* AgBa₂LiAs₂ in P6̄m2: DFT (PBE) density-of-states mass of the holes 0.505 mₑ, holes' distance to the next band at their edge 0.00 eV
* orthorhombic monobasic potassium phosphate, gap: G0W0: the Bethe-Salpeter equation (on r2SCAN's bands) binding energy of the lowest singlet exciton by the Bethe-Salpeter equation 1.307 eV, height of the first bright exciton above the lowest singlet 291 meV, separation of the lowest singlet from the first that isn't dark 0.000 meV, total oscillator strength of the first bright exciton 0.12 per nm³, best-polarised oscillator strength of the first bright exciton 0.4 per nm³, height of the lowest singlet exciton above the lowest triplet 241.5 meV
* AgSbI₄ in C2/m: HSE06+D3 computed least direct gap 1.98 eV, computed band gap with spin-orbit coupling 1.64 eV, density 5.90 g/cm³, energy above competing phases 15 meV/atom
* TaH in Cccm: r2SCAN meta-GGA computed band gap 0.00 eV
* KCsAs₃ in Fmmm: HSE06 hybrid DFT computed least direct gap 0.88 eV
* W9Al2Si in P-3c1: time-dependent r2SCAN main peak of electron energy loss by TDDFT 23.6 eV
* SnGeOF2 in C2/m: HSE06 hybrid DFT computed band gap 3.50 eV
* Zn₃Cd₈Hg₆La₂ in R3̄m, no spin: r2SCAN meta-GGA density 10.30 g/cm³, cohesive energy 1.45 eV/atom, states at Fermi level 0.302 per eV per atom
* RhFeO₃ in R3̄: r2SCAN+U computed band gap 1.22 eV
* Nb₂₁HoO₅₄ in P2: r2SCAN meta-GGA (remark: 4f moments left out) net moment 0.00 μB per atom
* phosphorus(III) iodide (PI₃) in R3̄: r2SCAN+rVV10 net moment 0.00 μB per atom
* Sn₂InBr₅ in I4/mcm: r2SCAN+rVV10 computed Kane energy of the transition across the least direct gap 0.00 eV